Computed values

A Cu(Hg) center (site 1 of 2) in AgHg₂InS₄ (silver mercury indium sulfide) in Cm (1 of 8 replaced) was studied in PBEsol, where its substitution energy equals 0.14 eV.